Formula	Symmetry	Method	Calculated energy gap [eV]
Zr-Ir compound Zr5Ir	Cmmm, No. 65	r2SCAN+SOC	0.00